TiMoFe₂As₄ (space group Pm) was studied in r²SCAN, where its net spin moment equals 0.69 μB per atom.

Within PBEsol, CoIr₂Zn (space group P4mm) is found to have a net spin moment of 0.25 μB per atom.